Computed values

Task: estimate the r2SCAN + T-matrix and Boltzmann transport result for Se(C) in 3C-SiC (1×10²⁰ cm⁻³ of defects in the +2 charge state, neglecting phonon-carrier scattering) (remark: this method missed its lab check on dopants that give free carriers; the defect's scattering is probably a little low).
Answer: mean defect scattering rate of 2 THz phonons 0.51 ns⁻¹, mean defect scattering rate of 3 THz phonons 3.9 ns⁻¹, mean defect scattering rate of 4 THz phonons 28 ns⁻¹, mean defect scattering rate of 6 THz phonons 300 ns⁻¹, mean defect scattering rate of 8 THz phonons 100 ns⁻¹ and mean defect scattering rate of 12 THz phonons 99 ns⁻¹